{"formula": "GeSi7", "sg": "Cmm2", "case": "(010) surface, 4.7 Å film, hydrogen-capped", "xc": "DFT-LDA", "E_vac − E_CBM [eV]": 4.19}
{"formula": "L12 Cu₃Pt", "xc": "r2SCAN meta-GGA", "average volume per atom [Å^3/atom]": 12.5}
{"formula": "ReSTe", "sg": "P6₃mc, #186", "case": "ultrathin sheet, 2-layer stack", "xc": "MS2", "DOS within ~0.2 eV of EF [states/eV per atom]": 0.794}
{"formula": "r-Al₂Ti", "case": "(001) facet, 12.1 Å thick", "xc": "DFT (PBEsol)", "E_surf [J/m²]": 1.77}